First-principles data

According to r²SCAN, a Ga atom (bonded to 5 O; 3.46 Å from the defect) at an O vacancy holding one H (charge -1; as H on metal; the missing O was bonded to 1 In and 2 Ga; nearest metals Ga at 1.6 Å, Ga at 2.0 Å, In at 2.2 Å, Ga at 3.3 Å and Ga at 3.3 Å) in a-InGaO (In:Ga = 1:5) (remark: such values missed their lab check; a learned potential made the glass; metals trap two of the electrons, and in HSE06 such forms are almost never as stable as charge +1) has a nuclear quadrupole coupling constant C_Q of ⁷¹Ga of -12.7 MHz and an electric-field-gradient (EFG) asymmetry η of 0.48. At the HSE06 on r²SCAN geometries level, a Ga atom (neighbours O at 1.81, 1.83 and 1.94 Å; H at 1.61 Å; nearest metal Ga at 3.05 Å; 1.61 Å from the defect) at an O vacancy holding two H (charge 0; as two H on metals; the missing O was bonded to 1 Ga and 2 Zn; nearest metals Ga at 1.8 Å, Zn at 2.0 Å, Zn at 2.1 Å, Zn at 2.8 Å and Zn at 3.7 Å) in a-GaZnO (Ga:Zn = 1:1) (remark: such values missed their lab check; a learned potential made the glass) shows a nuclear quadrupole coupling constant C_Q of ⁷¹Ga of 17.8 MHz and an electric-field-gradient (EFG) asymmetry η of 0.17. According to r²SCAN, a Ga atom (neighbours O at 1.82, 1.83, 1.88 and 1.89 Å; nearest metal Zn at 2.85 Å; 3.8 Å from the defect) at interstitial H (charge +1; as a hydroxyl; nearest metals Ga at 2.3 Å, Zn at 2.6 Å, Zn at 2.6 Å, Ga at 3.0 Å and Zn at 3.3 Å) in a-GaZnO (Ga:Zn = 2:1) (remark: such values missed their lab check; a learned potential made the glass) has a nuclear quadrupole coupling constant C_Q of ⁷¹Ga of 14.4 MHz and an electric-field-gradient (EFG) asymmetry η of 0.79. According to HSE06 on r²SCAN geometries, a Ga atom (bonded to 4 O at 1.82 to 1.87 Å) (the lower in coupling of 2 such) in a-GaZnO (Ga:Zn = 5:1) (pristine structure from quench run 7) (remark: such values missed their lab check; a learned potential made the glass) has a nuclear quadrupole coupling constant C_Q of ⁷¹Ga of -11.3 MHz. At the LAK on r²SCAN geometries level, a Ga atom (bonded to 5 O; 2.29 Å from the defect) at an O vacancy (charge 0; the missing O was bonded to 4 Ga; nearest metals Ga at 2.0 Å, Ga at 2.1 Å, Ga at 2.3 Å, Ga at 2.3 Å and Ga at 3.1 Å) in amorphous Ga2O3 (remark: such values missed their lab check; a learned potential made the glass) shows a nuclear quadrupole coupling constant C_Q of ⁷¹Ga of -19.6 MHz. According to HSE06 on r²SCAN geometries, a Ga atom (bonded to 5 O; 3.83 Å from the defect) at an O vacancy with one H 2.3 Å away (charge -1; as H on metal; the missing O was bonded to 1 In and 3 Ga; the metals nearest to the vacant site are Ga at 1.6 Å, Ga at 1.7 Å, Ga at 2.3 Å, In at 2.7 Å and Ga at 3.3 Å) in a-InGaO (In:Ga = 1:2) (remark: such values missed their lab check; a learned potential made the glass; metals trap two of the electrons, and in HSE06 such forms are almost never as stable as charge +1; the sign means little, as η is near 1) has a nuclear quadrupole coupling constant C_Q of ⁷¹Ga of -17.0 MHz. At the HSE06 on r²SCAN geometries level, a Ga atom (bonded to 4 O; 3.75 Å from the defect) at an O vacancy holding two H (charge +2; as one H on metal and a hydroxyl; the missing O was bonded to 1 In, 1 Ga and 1 Zn; nearest metals Ga at 2.0 Å, In at 2.2 Å, Zn at 2.2 Å, Ga at 3.2 Å and Ga at 3.8 Å) in a-InGaZnO (In:Ga:Zn = 1:4:1) (remark: such values missed their lab check; a learned potential made the glass) shows a nuclear quadrupole coupling constant C_Q of ⁷¹Ga of -12.0 MHz. According to HSE06 on r²SCAN geometries, a Ga atom (bonded to 4 O; to 5 O without the defect; 2.54 Å from the defect) at an O vacancy with one H 2.3 Å away (charge -1; as H on metal; the missing O was bonded to 1 In, 2 Ga and 1 Zn; the metals nearest to the vacant site are Ga at 1.6 Å, In at 1.7 Å, Ga at 2.5 Å, Zn at 2.6 Å and In at 3.7 Å) in a-InGaZnO (In:Ga:Zn = 1:2:1) (remark: such values missed their lab check; a learned potential made the glass; metals trap two of the electrons, and in HSE06 such forms are almost never as stable as charge +1) has a nuclear quadrupole coupling constant C_Q of ⁷¹Ga of -23.3 MHz. At the r²SCAN level, a Ga atom (bonded to 4 O; 2.44 Å from the defect) at interstitial H (charge +1; as a hydroxyl; nearest metals Ga at 2.4 Å, Ga at 2.5 Å, Zn at 2.8 Å, In at 3.4 Å and Zn at 3.5 Å) in amorphous In-Ga-Zn oxide (In:Ga:Zn = 1:3:6) (remark: such values missed their lab check; a learned potential made the glass) shows a nuclear quadrupole coupling constant C_Q of ⁷¹Ga of 20.4 MHz and an electric-field-gradient (EFG) asymmetry η of 0.85. According to LAK on r²SCAN geometries, a Ga atom (neighbours O at 1.84, 1.89 and 1.90 Å; H at 1.62 Å; nearest metal Ga at 3.01 Å; 1.62 Å from the defect) at an O vacancy holding two H (charge +2; as one H on metal and a hydroxyl; the missing O was bonded to 1 In, 2 Ga and 1 Zn; nearest metals Ga at 1.8 Å, Ga at 2.3 Å, In at 2.4 Å, Zn at 2.8 Å and Ga at 3.4 Å) in a-InGaZnO (In:Ga:Zn = 2:3:1) (remark: such values missed their lab check; a learned potential made the glass; the sign means little, as η is near 1) has a nuclear quadrupole coupling constant C_Q of ⁷¹Ga of 13.1 MHz and an electric-field-gradient (EFG) asymmetry η of 0.88. At the HSE06 on r²SCAN geometries level, a Ga atom (with a share of the trapped electrons; neighbours O at 1.90, 1.91 and 1.96 Å; nearest metal Zn at 2.47 Å; 1.47 Å from the defect) at an O vacancy holding one H (charge -1; as H on metal; the missing O was bonded to 1 In, 1 Ga and 1 Zn; nearest metals Ga at 1.5 Å, Zn at 1.7 Å, In at 2.3 Å, Zn at 3.0 Å and Zn at 3.3 Å) in amorphous InGaZnO4 of low density (5.24 g/cm³) (remark: such values missed their lab check; a learned potential made the glass; it may ionize in a larger cell; metals trap two of the electrons, and in HSE06 such forms are almost never as stable as charge +1; the sign means little, as η is near 1) shows a nuclear quadrupole coupling constant C_Q of ⁷¹Ga of 27.2 MHz and an electric-field-gradient (EFG) asymmetry η of 0.98. At the r²SCAN level, a Ga atom (bonded to 4 O; 3.96 Å from the defect) at two interstitial H from a split H2 (charge 0; as one H on metal and a hydroxyl; the metals nearest to either H are In at 1.8 Å, Ga at 2.3 Å, In at 2.7 Å, In at 2.7 Å and In at 2.8 Å) in a-InGaO (In:Ga = 1:1) (remark: such values missed their lab check; a learned potential made the glass) shows a nuclear quadrupole coupling constant C_Q of ⁷¹Ga of 13.5 MHz and an electric-field-gradient (EFG) asymmetry η of 0.82.